Calculated properties

[rev-vdW-DF2] reaction NiCl* → Ni* + Cl* on Al/Ni-terminated NiAl(110) precovered with 7.5 AlCl per nm², cell cross-section 0.94 nm^2 (remark: this method puts whole depositions too far uphill; the layer rearranges into a higher form than its reference, and a lower one may exist; an adsorbed state may be short-lived): reaction energy at infinite separation of the adsorbed species = -0.56 eV
[ωB97M-V/SMD//B3LYP-D4] F⁻-facilitated Si–Si hydrolysis step in aqueous silicon etching (cluster model SiH2(SiH3)-SiH3), adduct-free direct pathway, 1 M etchant, 3 added explicit waters (remark: this method missed its lab check): ΔG of the reactant complex vs. separated reactants (25 °C) = 29.8 kJ mol⁻¹, ΔG(separated reactants → intermediate) at 25 °C, with the bond cleaved and a new substituent on the central atom = 97.4 kJ mol⁻¹, ΔG of TS2 vs. separated reactants (H transfer, 25 °C) = 101.5 kJ mol⁻¹, Gibbs energy ΔG of the post-reactive complex relative to the reactants at infinite separation (25 °C) = -40.6 kJ mol⁻¹
[rev-vdW-DF2] TiBr4(ads) → TiBr3(ads) + Br(ads) on Al-terminated γ-TiAl(110): Ti-Br separation at the saddle point for the dissociating bond = 4.35 Å, magnitude of the TS imaginary frequency with the slab atoms held fixed = 23 1/cm, net atomic Bader charges summed over the adsorbate in the transition state = -1.65 e, ZPE correction to the forward barrier = -0.01 eV
[scalar-relativistic ωB97M-V] free pair of neutral manganese and zinc atoms, lowest state identified, atoms colliding head-on, vs. initial relative kinetic energy (remark: not checked against measurements): classical turning point at 1000 eV = 0.528 Å, classical turning point at 3000 eV = 0.3741 Å
[transition-state theory on r2SCAN+rVV10 with PBEsol's prefactor] single Rh adatom at a B-type step on Rh(111) with Sn in every other edge site (remark: this method missed its lab check on barriers; the adatom is metastable, as it's lower once it enters or rearranges the surface; the slab's magnetism may be an artefact; the added element's arrangement is assumed; the prefactor is assumed, and may be tenfold off): step-edge exchange rate per path for adatom descent at 25 °C = 6.3e+09 s⁻¹, step-edge exchange rate per path for adatom descent at 100 °C = 2e+10 s⁻¹, step-edge exchange rate per path for adatom descent at 250 °C = 7.7e+10 s⁻¹
[PBE0-D3(BJ)//ωB97X-D3(BJ)] the gas-phase dissociative ionization e⁻ + Rh(O2CH) → Rh⁺ + O2CH + 2 e⁻ (remark: not checked against measurements; an atom's spin-orbit lowering may be too small): 0 K thermochemical threshold energy = 11.04 eV
[DFT (r2SCAN)] defect of charge +2 consisting of holes self-trapped as a peroxide in an amorphous oxide of indium, gallium and zinc in the atomic ratio 1:1:2, within a few Å of an O atom contributing to the VBM, initially fourfold coordinated by Ga (1.82 Å) and Zn (1.90, 2.03, 2.22 Å) (remark: a learned potential made the glass; not checked against measurements, and a related check on crystals missed; a single hole may be bound too weakly; one site in one model; includes a lasting rearrangement of the glass; the holes would rather be in the valence band): effective correlation energy U = 0.11 eV
[RPBE//rev-vdW-DF2] surface reaction AlH(CH3)F_ads → Al(CH3)F_ads + H_ads on IrAl(110), Al/Ir termination (remark: this method puts whole depositions too far uphill; a bond is so stretched that an adsorbate may be little more than its pieces): reaction energy at infinite separation of the adsorbed species = 0.06 eV
[DFT (r2SCAN)] wurtzite ZnO (space group P63mc), Ag migration by the interstitial mechanism, path: the lowest for long-range travel within one plane, charge +1 (remark: not checked against measurements): E_m = 0.44 eV
[r2SCAN+rVV10] amorphous Al2O3 with 7.2 OH/nm², dichlorodimethylsilane adsorbed, simulation cell cross-section 1.11 nm² (remark: not checked against measurements; one patch of a glass that a learned potential made; the slab has a lower form): molecular ΔE_ads (negative for binding) = -0.94 eV
[PBEsol in Quantum ESPRESSO on r2SCAN+rVV10 geometries] shorted thin-film capacitor of wurtzite-structured GaN(0001) with N-terminated TaN(111) as top and bottom electrodes, t_FE = 8 cation layers, TaN (rock salt) strained to the FE, abrupt interfaces, single domain (remark: the same calculation in HSE06 missed its lab check; an electrode reconstructed; in GaN, electron barriers came out too high and hole barriers too low): n-type Schottky barrier with polarisation pointing away from the interface = 0.94 eV, electron barrier Φ_e at the interface with positive bound polarization charge = 0.65 eV, hole injection barrier at the electrode from which the polarization points away = 1.00 eV, hole SBH at the interface on the head side of the polarization vector = 1.30 eV
[r2SCAN+rVV10//rev-vdW-DF2] carbon-depositing step CNH* → NH* + C* on mixed nitrogen/titanium-terminated TiN(100) (remark: not checked against measurements): reaction energy at infinite separation of the adsorbed species = 0.86 eV
[r2SCAN+rVV10] wurtzite ZnO alloyed with Be at 50% of the cation sites, fully relaxed Zn24Be24O48 supercell, one special quasi-random structure: volumetric mass density = 4.874 g/cm³, effective polar phonon frequency for E ⊥ c = 489 1/cm, effective polar phonon frequency parallel to c = 485 1/cm
[HSE06 at r2SCAN's lattice] m-ZrO2, Si–O defect pair (Si(Zr)–O(i)), charge 0, at a 3-fold site of O, C1 symmetry, local vibrational mode: the 2nd highest of 2, mainly a stretch of O-Si (remark: its lab check passed, but had no case like this; the structure may be metastable in r2SCAN): vibrational frequency in the harmonic approximation = 908 1/cm
[CCSD(T)//ωB97X-D3(BJ)] gas-phase dissociation SiH2(NEt2) → SiH(NEt2) + H (remark: not checked against measurements): D_0 = 2.09 eV
[HSE06 on r2SCAN geometries] a-InGaZnO4 (low density, 4.75 g/cc), O atom (bonded to 1 In, 1 Ga and 1 Zn; 2.66 Å from the defect) at an O vacancy holding one H (charge -1; as H on metal; the missing O was bonded to 2 In and 1 Ga; nearest metals Ga at 1.9 Å, In at 2.0 Å, In at 2.2 Å, Zn at 3.3 Å and Zn at 3.4 Å) (remark: such values missed their lab check; a learned potential made the glass; the structure isn't a minimum in HSE06; metals trap two of the electrons, and in HSE06 such forms are almost never as stable as charge +1): ¹⁷O quadrupole coupling C_Q (eQV_zz/h) = 5.64 MHz
[DD-RSH-CAM] Hf1 O4 Zr1 (space group #4), Ge-for-Zr substitution (GeZr), alloy with ordered site occupancies (remark: the carriers may be the host's own; a charge may not be stable): transition level ε(+2/0) measured from the VBM = 1.67 eV, transition level ε(+2/0) measured down from the CBM = 5.08 eV
[DFT (r2SCAN)] rock salt AlN with Ga on 66.7% of the cation sites, stress-free, one quasi-random Ga32Al16N48 cell: a-axis lattice parameter = 4.162 Å
[hybrid DFT (HSE06)] Ba1 Ge1 Mg1 (space group #129), r2SCAN-optimized geometry (remark: its Fermi surface is small, so slight doping could change this greatly): ρ₀λ product along a (constant mean free path approximation) = 150 ×10⁻¹⁶ Ω m², ρ₀λ product along c (constant mean free path approximation) = 368 ×10⁻¹⁶ Ω m², ρλ product (constant mean free path, from the direction-averaged conductivity) = 187 ×10⁻¹⁶ Ω m²
[CCSD(T)//ωB97X-D3(BJ)] the gas-phase protolysis In(CH3)3 + HCl → In(CH3)2Cl + CH4 (remark: the same calculation in ωB97M-V missed its lab check on activation energies; its basis overbinds saddles with such heavy atoms, so the barrier is probably too low): Δ‡H at 298 K (singlet PES, referenced to separated reactants) = 9.9 kJ mol⁻¹
[ωB97M-V/SMD//B3LYP-D4] Hf-O hydrolysis step in acidic wet etching of HfO2 (modeled by the Hf(OH)3-OHf(OH)3 cluster) with aqueous H3O⁺, 1 further explicit water, etchant at 1 mol/L, hydrolysis (remark: this method missed its lab check; includes the metal's uptake of water; the metal may hold too few waters; with so few waters the separated reactants lie too high, so the etchant seems too reactive; forms with a further bridge, which can be much lower, were left out): electronic energy ΔE of the prereaction complex referenced to the free reactants = -157.1 kJ mol⁻¹, electronic energy change from isolated reactants to the transition state for hafnium–oxygen bond cleavage = -94.8 kJ mol⁻¹, electronic energy change from the isolated reactants to the product complex = -96.3 kJ mol⁻¹
[PBE0-D3(BJ)//ωB97X-D3(BJ)] the gas-phase dissociative electron attachment e⁻ + HfH2Cl2 → HfHCl2⁻ + H (remark: not checked against measurements): 0 K thermochemical threshold energy = 2.16 eV
[r2SCAN+rVV10] wurtzite-type GaN with beryllium substituted on 12.5% and titanium on 12.5% of the cation sites, fully relaxed Ga36Be6Ti6N48 supercell, one special quasi-random structure: volume/cation = 21.92 Å3, c/a ratio = 1.613, mean wurtzite internal parameter u = 0.3794
[DFT (r2SCAN)] amorphous multicomponent oxide with In, Ga and Zn cations in a mole ratio of 4:1:1, O atom (bonded to 4 In; 3.41 Å from the defect) at an O vacancy (charge +2; the missing O was bonded to 4 In; nearest metals In at 2.3 Å, In at 2.3 Å, In at 2.5 Å, In at 2.6 Å and Ga at 3.7 Å) (remark: not checked against measurements; a learned potential made the glass; without the cell's charged background, about 0.2 eV higher per unit of positive charge; with the core hole its sign may differ): O 1s BE shift (initial state only) vs. mean O BE of the defect-free film = -0.23 eV, ΔE_B(O 1s, initial state) with respect to the same site in the defect-free cell = 0.23 eV